DFT results

We ran vdW-DF3-opt1 on tetragonal CuHfGe2 (space group #129) (remark: doubtful: it includes the strain energy of another functional's geometry) and found that its formation energy per atom is -0.4 eV per atom.